Simulation summary

Within r²SCAN, K2Sb4S7 (C2/c, no. 15) is found to have a magnetic moment per atom of 0.0 μB per atom. ordered Bi2Te1.5S1.5 (R3m, no. 160) was studied in vdW-DF3-opt2, where its magnetic moment per atom equals 0.0 μB per atom. Within r²SCAN+rVV10, RbAs (P212121) is found to have a magnetic moment per atom of 0.0 μB per atom. HgTl3Br5 (I4/mcm, no. 140) was studied in HSEsol, where its magnetic moment per atom equals 0.0 μB per atom. Within r²SCAN, ZrScAs2 (I4_1/amd, no. 141) is found to have a magnetic moment per atom of 0.0 μB per atom. Within r²SCAN, NiHf2P (P2_1/m, no. 11) is found to have a magnetic moment per atom of 0.0 μB per atom. Within HSE06+D3, Bi4Au3Sm3 (I-43d, no. 220) (remark: 4f moments left out) is found to have a magnetic moment per atom of 0.0 μB per atom. Mg3Sc6O (R-3m, no. 166) was studied in r²SCAN (remark: the magnetic order is undecided), where its magnetic moment per atom equals 0.4 μB per atom.